Simulation summary

Zn2InSb2 [P-3m1], (11-20) surface, 4.3 Å film
functional: r2SCAN+SOC
density of states N(E) averaged over approximately E_F ± 0.2 eV: 0.349 states/eV per atom

Zn5Au(100) surface [No. 11], slab thickness = 7.7 Å
functional: optB88-vdW
density of states N(E) averaged over approximately E_F ± 0.2 eV: 0.328 states/eV per atom

Rh7Ir2(11-20) surface [No. 162], slab thickness = 4.6 Å
functional: DFT-r2SCAN
remark: doubtful
density of states N(E) averaged over approximately E_F ± 0.2 eV: 1.504 states/eV per atom

RuNb2 [No. 164]
functional: DFT (LDA)
density of states N(E) averaged over approximately E_F ± 0.2 eV: 0.509 states/eV per atom

Co3FeY2(10-10) surface [No. 194], slab thickness = 8.8 Å
functional: DFT-PBEsol
density of states N(E) averaged over approximately E_F ± 0.2 eV: 1.143 states/eV per atom
electron spin polarization in an energy window around E_F: -48.81 %
maximum local spin moment: 2.255 μ_B

Sn4NiIr [No. 123]
functional: DFT-PBEsol
density of states N(E) averaged over approximately E_F ± 0.2 eV: 0.329 states/eV per atom
VRH shear modulus G: 39.45 GPa
isotropic Young's modulus in the Voigt–Reuss–Hill (VRH) scheme: 105.8 GPa
elastic modulus C11: 157.9 GPa
elastic modulus C12: 95.31 GPa
elastic modulus C13: 80.11 GPa

SnAuCa4N2 [No. 38]
functional: BEEF-vdW
density of states N(E) averaged over approximately E_F ± 0.2 eV: 0.259 states/eV per atom

Mo2VC2(11-20) surface [No. 166], slab thickness = 8.9 Å
functional: DFT-PBEsol
density of states N(E) averaged over approximately E_F ± 0.2 eV: 0.680 states/eV per atom